Calculations on AlO₆WY in P312 with PET-MAD-S 1.6 (machine-learned potential) yield a min. optical phonon freq. at Γ (imag. as negative) of 119.4 cm⁻¹.